Calculated properties

N on O's site in amorphous InGaZnO4 of low density (4.75 g/cm³), at an O site originally bonded to Ga at 1.83 Å, Zn at 2.00 Å, In at 2.06 Å | HSE06 (relaxed in HSE06) (remark: a learned potential made the glass; not checked against measurements, and a related check on crystals missed; one site in one model) | transition level below conduction band (+1/0): 1.43 eV | transition level below conduction band (0/-1): 0.55 eV | transition level above valence band (+1/-1): 1.77 eV | transition level above valence band (+1/0): 1.33 eV | transition level above valence band (0/-1): 2.21 eV